When Ge substituting for Al in GaAl2Sb2As (space group Cm) (1 in 10) is calculated with DFT (PBE) (remark: doubtful), the substitution energy E_sub is 0.95 eV.
We ran rev-vdW-DF2 on a neutral Te vacancy in W2S2SeTe (space group P3m1) (24-atom cell, from the pure elements) and found that its formation energy is 1.64 eV.
We ran DFT (r2SCAN) on the (0001) surface of Ti3N2 (space group R-3c) (9.5 Å film) and found that its DOS near EF (about ±0.2 eV) is 0.728 states/eV per atom.
When a (112̄0)-oriented CuPt-ordered In₂AsSb surface (space group R3m, rhombohedral) (9.1 Å slab) is calculated with revPBE, the electron affinity (EA) is 3.93 eV.
We ran DFT (PBE) on P substituting for Te (next to 1 Nb and 2 W) in a sheet of NbWTe4 (under +3% of biaxial strain in its plane, 1 in 24) and found that its a-axis length is 3.713 Å, its unit-cell parameter b is 6.434 Å, its thickness d from the bottommost to the topmost atom is 3.745 Å, its mean dopant–neighbour distance over the 3 closest atoms is 2.484 Å and its per-atom area change ΔA/A0 is 0.000 %.
We ran hybrid DFT (HSE06) on the (11-20) surface of In2AlAs2Sb (space group P3m1) (4.3 Å film) and found that its calculated band gap is 2.15 eV.
We ran DFT (PBE) on Si2GeC (space group P-4m2) and found that its bulk modulus is 114 GPa.
When graphite (C) (space group P63/mmc) is calculated with LDA (VWN), the calculated band gap is 0.00 eV. Experimentally, it has a band gap of 0.0 eV (graphite, 0 K).
When a (112̄0)-oriented slab of Ta₂BP (thickness t ≈ 8 Å (ordered-cell indices), Ga substitution at the outermost B sites) is calculated with DFT (PBEsol), the work function Φ is 4.82 eV.
When a (110)-oriented LiNaSiH₆ surface (space group F4̄3m, cubic) (7.5 Å slab) is calculated with PBE+D3(BJ), the electron affinity (EA) is 2.86 eV.
When Se (space group P3₁21, trigonal) is calculated with PBE+D4, the calculated largest energy gap near the Fermi level is 0.455 eV and the calculated E_LUMO − E_HOMO is 0.455 eV. In the lab, it shows a band gap of 1.8 eV (grey (trigonal)).
When an arsenic atom occupying a tellurium lattice site (site 2 of 5) in a sheet of Mo₄S₃Te₅ (doped with 20% arsenic) is calculated with DFT (r2SCAN), the DOS near EF (about ±0.4 eV) is 0.402 states/eV per atom.
We ran hybrid DFT (HSE06) on a (112̄0)-oriented SiC surface (space group R3̄m, rhombohedral) (10.8 Å slab) (remark: doubtful: the step to a band edge, which was taken from another method's bands, may not hold here) and found that its valence band maximum below the vacuum level is 5.07 eV. When SiC (cubic, F-43m) is measured, the ionisation energy is 7 eV (photoemission threshold).
When GeBi₂Se₂Te₂ (space group R3m, rhombohedral) is calculated with DFT-LDA, the bulk modulus is 44 GPa.
We ran DFT (PBE) on a neutral silicon vacancy (site 2 of 4) in GeSi₄C (space group P3m1, trigonal) (relative to the pure elements, supercell of 24 atoms) (remark: doubtful: it includes the strain energy of another functional's geometry) and found that its formation energy is 3.13 eV.
We ran DFT (PBEsol) on a neutral barium vacancy (site 2 of 3) in SnTaBa₂O₆ (space group P4/mmm, tetragonal) (relative to the pure elements, supercell of 40 atoms) (remark: doubtful) and found that its formation energy is 2.38 eV.